compound	symmetry	case	theory	remark	result
α-Al2O3	R-3c	interstitial Au, in the lowest form on its migration path	PBEsol	not checked against measurements	lowest principal value of the force dipole tensor at defect charge q = +1, Fermi level at the top of the valence band (positive when it dilates the crystal) 27.1 eV; intermediate principal value of the elastic dipole tensor (positive = expansive) for charge state +1, Fermi level at the VBM 31.1 eV; largest principal value of the elastic dipole tensor in charge state +1 with the Fermi level at the VBM (positive for lattice expansion) 48.0 eV
alpha-quartz SiO2	P3221	C on O's site next to interstitial K, in its lowest form at each charge	r2SCAN	the supercell may bias an open shell's anisotropy; not checked against measurements	minimum principal component of the elastic dipole tensor for q = 0 (positive = expansive) 4.9 eV; P2 (q = 0), elastic dipole tensor eigenvalue with P1 ≤ P2 ≤ P3 (positive for expansion) 6.1 eV; largest principal value of the elastic dipole tensor in charge state 0 (positive for lattice expansion) 11.1 eV
4H-SiC	-	Va_Si-C_Si pair, charge-state-specific ground-state geometry	r2SCAN	the spin is unsure; not checked against measurements	minimum principal component of the elastic dipole tensor for q = 0 (positive = expansive) -14.8 eV; P2 (q = 0), elastic dipole tensor eigenvalue with P1 ≤ P2 ≤ P3 (positive for expansion) -8.1 eV; largest principal value of the elastic dipole tensor in charge state 0 (positive for lattice expansion) -5.4 eV
ZrHfO4	Pc, no. 7	O_i-Ta_Hf pair, ordered alloy, ground-state structure in each charge state	r2SCAN	not checked against measurements	lowest principal value of the force dipole tensor at defect charge q = -1, Fermi level at the top of the valence band (positive when it dilates the crystal) -4.4 eV; intermediate principal value of the elastic dipole tensor (positive = expansive) for charge state -1, Fermi level at the VBM -0.8 eV; largest principal value of the elastic dipole tensor in charge state -1 with the Fermi level at the VBM (positive for lattice expansion) 13.8 eV
GaN	-	Ge_Ga-Cd_Ga pair, charge-state-specific ground-state geometry	r2SCAN	not checked against measurements	minimum principal component of the elastic dipole tensor for q = 0 (positive = expansive) 8.3 eV; P2 (q = 0), elastic dipole tensor eigenvalue with P1 ≤ P2 ≤ P3 (positive for expansion) 8.7 eV; largest principal value of the elastic dipole tensor in charge state 0 (positive for lattice expansion) 9.8 eV
monoclinic ZrO2	P21/c, no. 14	Sc_Zr-Sc_Zr pair, charge-state-specific ground-state geometry	HSE06	not checked against measurements	minimum principal component of the elastic dipole tensor for q = 0 (positive = expansive) -5.3 eV; P2 (q = 0), elastic dipole tensor eigenvalue with P1 ≤ P2 ≤ P3 (positive for expansion) -1.9 eV; largest principal value of the elastic dipole tensor in charge state 0 (positive for lattice expansion) 3.3 eV
baddeleyite-type HfO2	-	Nb_Hf-Lu_Hf pair, charge-state-specific ground-state geometry	HSE06	the supercell may bias an open shell's anisotropy; not checked against measurements	lowest principal value of the force dipole tensor at defect charge q = -1, Fermi level at the top of the valence band (positive when it dilates the crystal) 2.0 eV; intermediate principal value of the elastic dipole tensor (positive = expansive) for charge state -1, Fermi level at the VBM 3.7 eV; largest principal value of the elastic dipole tensor in charge state -1 with the Fermi level at the VBM (positive for lattice expansion) 7.6 eV
rhombohedral LaAlO3	R-3c	interstitial Be, in the lowest form on its migration path	r2SCAN	rough, as the host's stress is far from linear; a rival form or path lies close; not checked against measurements	lowest principal value of the force dipole tensor at defect charge q = +2, Fermi level at the top of the valence band (positive when it dilates the crystal) 1.9 eV; intermediate principal value of the elastic dipole tensor (positive = expansive) for charge state +2, Fermi level at the VBM 8.5 eV; largest principal value of the elastic dipole tensor in charge state +2 with the Fermi level at the VBM (positive for lattice expansion) 33.2 eV
MgO	Fm-3m	Ga on Mg's site next to Ti on Mg's site, in its lowest form at each charge	DD-r²SCAN	the pair may not be bound; the supercell may bias an open shell's anisotropy; not checked against measurements	lowest principal value of the force dipole tensor at defect charge q = +2, Fermi level at the top of the valence band (positive when it dilates the crystal) 1.9 eV; intermediate principal value of the elastic dipole tensor (positive = expansive) for charge state +2, Fermi level at the VBM 3.9 eV; largest principal value of the elastic dipole tensor in charge state +2 with the Fermi level at the VBM (positive for lattice expansion) 4.5 eV
β-Ga2O3	C2/m	C on O's site next to Ge on Ga's site, in its lowest form at each charge	r2SCAN	not checked against measurements	lowest principal value of the force dipole tensor at defect charge q = -1, Fermi level at the top of the valence band (positive when it dilates the crystal) 7.1 eV; intermediate principal value of the elastic dipole tensor (positive = expansive) for charge state -1, Fermi level at the VBM 7.9 eV; largest principal value of the elastic dipole tensor in charge state -1 with the Fermi level at the VBM (positive for lattice expansion) 10.9 eV
Si	-	Ni_i-In_Si pair, charge-state-specific ground-state geometry	DD-r²SCAN	-	minimum principal component of the elastic dipole tensor for q = 0 (positive = expansive) 4.7 eV; P2 (q = 0), elastic dipole tensor eigenvalue with P1 ≤ P2 ≤ P3 (positive for expansion) 12.3 eV; largest principal value of the elastic dipole tensor in charge state 0 (positive for lattice expansion) 14.3 eV
GaAs	-	Si_As-Cu_Ga pair, charge-state-specific ground-state geometry	r2SCAN	-	lowest principal value of the force dipole tensor at defect charge q = -1, Fermi level at the top of the valence band (positive when it dilates the crystal) -12.2 eV; intermediate principal value of the elastic dipole tensor (positive = expansive) for charge state -1, Fermi level at the VBM 1.0 eV; largest principal value of the elastic dipole tensor in charge state -1 with the Fermi level at the VBM (positive for lattice expansion) 1.0 eV
cubic Y2O3	Ia-3	Ca on Y's site next to Zr on Y's site, in its lowest form at each charge	DD-r²SCAN	the supercell may bias an open shell's anisotropy; not checked against measurements	lowest principal value of the force dipole tensor at defect charge q = -1, Fermi level at the top of the valence band (positive when it dilates the crystal) -4.6 eV; intermediate principal value of the elastic dipole tensor (positive = expansive) for charge state -1, Fermi level at the VBM -3.3 eV; largest principal value of the elastic dipole tensor in charge state -1 with the Fermi level at the VBM (positive for lattice expansion) 0.2 eV
AlN	-	Zr_Al-Ca_Al pair, charge-state-specific ground-state geometry	HSE06	not checked against measurements	lowest principal value of the force dipole tensor at defect charge q = +1, Fermi level at the top of the valence band (positive when it dilates the crystal) 24.4 eV; intermediate principal value of the elastic dipole tensor (positive = expansive) for charge state +1, Fermi level at the VBM 26.1 eV; largest principal value of the elastic dipole tensor in charge state +1 with the Fermi level at the VBM (positive for lattice expansion) 29.1 eV
BN	F-43m	C on N's site next to S on N's site, in its lowest form at each charge	r2SCAN	not checked against measurements	lowest principal value of the force dipole tensor at defect charge q = +1, Fermi level at the top of the valence band (positive when it dilates the crystal) 20.9 eV; intermediate principal value of the elastic dipole tensor (positive = expansive) for charge state +1, Fermi level at the VBM 29.5 eV; largest principal value of the elastic dipole tensor in charge state +1 with the Fermi level at the VBM (positive for lattice expansion) 30.8 eV
zinc-blende ZnS	F-43m	Ag on Zn's site next to Na on Zn's site, in its lowest form at each charge	HSE06	the pair may not be bound; not checked against measurements	lowest principal value of the force dipole tensor at defect charge q = -2, Fermi level at the top of the valence band (positive when it dilates the crystal) 8.2 eV; intermediate principal value of the elastic dipole tensor (positive = expansive) for charge state -2, Fermi level at the VBM 10.0 eV; largest principal value of the elastic dipole tensor in charge state -2 with the Fermi level at the VBM (positive for lattice expansion) 10.2 eV
alpha-quartz GeO2	P3121, no. 152	Va_Ge-Hf_Ge pair, charge-state-specific ground-state geometry	HSE06	the supercell may bias an open shell's anisotropy; depends on the cell's size; not checked against measurements	lowest principal value of the force dipole tensor at defect charge q = -1, Fermi level at the top of the valence band (positive when it dilates the crystal) -13.5 eV; intermediate principal value of the elastic dipole tensor (positive = expansive) for charge state -1, Fermi level at the VBM -0.2 eV; largest principal value of the elastic dipole tensor in charge state -1 with the Fermi level at the VBM (positive for lattice expansion) 12.6 eV
ZnO	-	S_O defect, charge-state-specific ground-state geometry	DD-r²SCAN	not checked against measurements	minimum principal component of the elastic dipole tensor for q = 0 (positive = expansive) 11.7 eV; P2 (q = 0), elastic dipole tensor eigenvalue with P1 ≤ P2 ≤ P3 (positive for expansion) 11.7 eV; largest principal value of the elastic dipole tensor in charge state 0 (positive for lattice expansion) 12.1 eV
HfSiO4	I41/amd	interstitial Ni, in the lowest form on its migration path	HSE06	not checked against measurements	minimum principal component of the elastic dipole tensor for q = 0 (positive = expansive) 6.2 eV; P2 (q = 0), elastic dipole tensor eigenvalue with P1 ≤ P2 ≤ P3 (positive for expansion) 10.6 eV; largest principal value of the elastic dipole tensor in charge state 0 (positive for lattice expansion) 12.2 eV
β-Si3N4	P63/m, no. 176	O_N-Al_Si pair, charge-state-specific ground-state geometry	r2SCAN	not checked against measurements	minimum principal component of the elastic dipole tensor for q = 0 (positive = expansive) 1.8 eV; P2 (q = 0), elastic dipole tensor eigenvalue with P1 ≤ P2 ≤ P3 (positive for expansion) 4.7 eV; largest principal value of the elastic dipole tensor in charge state 0 (positive for lattice expansion) 6.3 eV
Ge	-	Sn_Ge-N_Ge pair, charge-state-specific ground-state geometry	r2SCAN	-	lowest principal value of the force dipole tensor at defect charge q = -1, Fermi level at the top of the valence band (positive when it dilates the crystal) -10.2 eV; intermediate principal value of the elastic dipole tensor (positive = expansive) for charge state -1, Fermi level at the VBM -9.1 eV; largest principal value of the elastic dipole tensor in charge state -1 with the Fermi level at the VBM (positive for lattice expansion) 7.5 eV
CdTe	-	Cu_Cd defect, charge-state-specific ground-state geometry	r2SCAN	not checked against measurements	minimum principal component of the elastic dipole tensor for q = 0 (positive = expansive) -7.5 eV; P2 (q = 0), elastic dipole tensor eigenvalue with P1 ≤ P2 ≤ P3 (positive for expansion) -5.1 eV; largest principal value of the elastic dipole tensor in charge state 0 (positive for lattice expansion) -5.1 eV
rutile SnO2	P42/mnm, no. 136	Sc_Sn defect, charge-state-specific ground-state geometry	HSE06	the supercell may bias an open shell's anisotropy; not checked against measurements	minimum principal component of the elastic dipole tensor for q = 0 (positive = expansive) 1.4 eV; P2 (q = 0), elastic dipole tensor eigenvalue with P1 ≤ P2 ≤ P3 (positive for expansion) 4.0 eV; largest principal value of the elastic dipole tensor in charge state 0 (positive for lattice expansion) 7.0 eV
Si2N2O	Cmc21	vanadium (V, which isn't a vacancy) on Si's site, in its lowest form at each charge	DD-r²SCAN	the supercell may bias an open shell's anisotropy; not checked against measurements	minimum principal component of the elastic dipole tensor for q = 0 (positive = expansive) 2.6 eV; P2 (q = 0), elastic dipole tensor eigenvalue with P1 ≤ P2 ≤ P3 (positive for expansion) 7.0 eV; largest principal value of the elastic dipole tensor in charge state 0 (positive for lattice expansion) 9.3 eV